DFT results

formula & space group & system & functional & result \\
\hline
La2Zn6SiGe & Amm2, orthorhombic & - & N12 & mean density of states in a window of roughly ±0.4 eV centred on EF 0.301 states/eV per atom \\
MoVC2 & P-3m1 & (10-10) surface, 5.0 Å film & PET-OMat-S (machine-learned potential) & surface energy γ 2.04 J/m2 \\